* hafnium tantalum niobium carbide (HfTa₃Nb₂C₆) (space group P3m1, #156): revTPSS formation energy per atom -0.77 eV atom⁻¹
* HfMoS₃Te (space group P3m1, #156), under 4 GPa: SCAN+rVV10 average DOS within approximately ±0.2 eV of the Fermi level 0.655 states/eV per atom
* beryllium zinc selenide (Be₂ZnSe₃) (space group Cc, #9), ε_biax = +3.6% in the (001) plane, all other strains zero: DD-r2SCANH calculated E_gap 4.03 eV
* Sc-Zn-Al compound Sc₂ZnAl₃ (space group R-3m, #166), ε_biax = +1.5% in the (0001) plane, all other strains zero: hybrid DFT (HSE06) calculated E_gap 0.00 eV